Computed values

With rSCAN, we obtain for triclinic GaAlZnSe₃Te (P1, triclinic) (remark: doubtful: it includes the strain energy of another functional's geometry) a mixing enthalpy with respect to P1 ZnAl₂Se₃Te and P1 ZnGa₂Se₃Te of 0.997 meV/atom.